First-principles data

HgSe3Zn2 (Imm2) by r2SCAN => ΔEf -0.64 eV per atom
DyRhSi (Pnma) by anisotropic Eliashberg theory in r2SCAN => r2SCAN superconducting critical temperature from the anisotropic Eliashberg equations with any spin–orbit coupling (SOC) correction applied 0.5 K